Computed values

* CsF6HfK (P3m1, No. 156): GW (G0W0@PBE) computed minimum direct band gap 10.63 eV
* Ge2NbSi2Ti (F222, No. 22): AM05 enthalpy of formation -0.6 eV per atom